Simulation summary

When an O vacancy plus N close to the interface between monoclinic-phase HfO2(001) and amorphous SiO2 (2.5 Å into the monoclinic HfO2 from interface 1) is calculated with HISS (remark: one site in one model; shallow levels aren't counted; includes a wider rearrangement of the stack; a more oxidized form may be more stable), the stable charge with the Fermi level at the VBM of monoclinic HfO2 is 5 e and the stable charge with the Fermi level at the CBM of monoclinic HfO2 is -1 e.